Calculations on substitutional arsenic on the oxygen site in m-ZrO₂ (charge +1, on the O site with 3 Zr at 2.05 to 2.16 Å, atom: Zr with 6 O at 2.09 to 2.25 Å and 1 As at 2.54 Å, 2.4 Å from the defect) with HSE06 ΔSCF on r2SCAN geometries (remark: such values missed their lab check, which had only other elements; less sure, as charge may have moved towards the hole) yield a change in zirconium 3d binding energy from its perfect-crystal value of -0.67 eV.
Calculations on a Zr atom (bonded to 7 O at 1.97 to 2.67 Å; 2.6 Å from the defect's centre; 1.2 Å into the orthorhombic Hf0.5Zr0.5O2 from the interface) at interstitial H (charge +1; 0.4 Å into the orthorhombic Hf0.5Zr0.5O2 from the interface) in a stack of orthorhombic-phase (100) Hf₀.₅Zr₀.₅O₂ on top of a-SiO₂ with HSE06 ΔSCF (remark: atoms' shifts narrowly missed their lab check; one small model of the interface; the alloy is an ordered stand-in) yield a core-level Zr 3d binding-energy shift (relative to the mean line inside the orthorhombic Hf0.5Zr0.5O2 without the defect) of 0.64 eV.